First-principles data

[r2SCAN+rVV10] MgAu₆Sb [P4/mmm, No. 123]: D_calc = 15.29 g cm⁻³, E_coh = 3.59 eV per atom, density of states at the Fermi level = 0.257 per eV per atom
[DFT (r2SCAN)] CoMnO₃(OH) [P2₁, No. 4]: D_calc = 5.43 g cm⁻³, decomposition energy (negative if stable) = 33 meV/atom, E_coh = 4.63 eV per atom
[DFT (PBE)] Be2(H2PO2)3(OH) [C2]: D_calc = 1.26 g cm⁻³, E_coh = 4.30 eV per atom
[r2SCAN+rVV10] Cs₂AgNbS₄ [Fddd, No. 70]: D_calc = 3.89 g cm⁻³, decomposition energy (negative if stable) = -35 meV/atom, E_coh = 4.21 eV per atom
[DFT (r2SCAN)] strontium digermanide [Cmcm, No. 63]: D_calc = 4.94 g cm⁻³, decomposition energy (negative if stable) = 234 meV/atom, E_coh = 3.52 eV per atom, density of states at the Fermi level = 0.53 per eV per atom
[DFT (r2SCAN)] Sc₅Ni₃C₆ [Pmm2, No. 25]: D_calc = 4.63 g cm⁻³, decomposition energy (negative if stable) = 73 meV/atom, E_coh = 6.16 eV per atom, density of states at the Fermi level = 0.55 per eV per atom
[DFT (PBE)] copper(II) oxide [I4/mmm, No. 139], non-spin-polarized: D_calc = 5.56 g cm⁻³, E_coh = 3.73 eV per atom, density of states at the Fermi level = 0.66 per eV per atom; vs measured: CuO (C2/c): density 6.4 g/cm³ (293 to 298 K), cohesive energy 741 kJ/mol (heats of formation)
[DFT (r2SCAN)] Rb2TlSbCl6 [Fm-3m]: D_calc = 3.30 g cm⁻³, E_coh = 2.92 eV per atom
[DFT (r2SCAN)] AuTl2 [I4/mcm]: D_calc = 13.11 g cm⁻³, decomposition energy (negative if stable) = 21 meV/atom, E_coh = 2.57 eV per atom, density of states at the Fermi level = 0.34 per eV per atom
[r2SCAN+U] ferrous oxide [Ama2, No. 40]: D_calc = 5.04 g cm⁻³; vs measured: FeO (wüstite, NaCl type, Fm-3m): density 5.7 g/cm³ (iron-deficient Fe1-xO)
[r2SCAN+D3] CuI [P4/nmm]: D_calc = 6.06 g cm⁻³, decomposition energy (negative if stable) = 14 meV/atom; vs measured: CuI (marshite, cubic, F-43m): density 5.68 g/cm³ (specific gravity)
[r2SCAN+rVV10] RbLiS [P4/nmm, No. 129]: D_calc = 2.99 g cm⁻³, decomposition energy (negative if stable) = -43 meV/atom, E_coh = 3.25 eV per atom
[DFT (r2SCAN)] malayaite (CaSnSiO₅): D_calc = 4.52 g cm⁻³, decomposition energy (negative if stable) = -3 meV/atom, E_coh = 5.78 eV per atom; vs measured: density 4.3 g/cm³ (malayaite)
[DFT (r2SCAN)] K₈Ni₂Se₂Cl₇ [I4/mmm, No. 139]: D_calc = 2.91 g cm⁻³, decomposition energy (negative if stable) = 49 meV/atom, E_coh = 3.37 eV per atom, density of states at the Fermi level = 0.22 per eV per atom
[r2SCAN+U] RbLaV₂O₆ [P4/mmm, No. 123]: D_calc = 4.60 g cm⁻³
[DFT (r2SCAN)] Y₂NiWO₇ [Imma, No. 74]: D_calc = 6.67 g cm⁻³, decomposition energy (negative if stable) = 131 meV/atom, E_coh = 6.50 eV per atom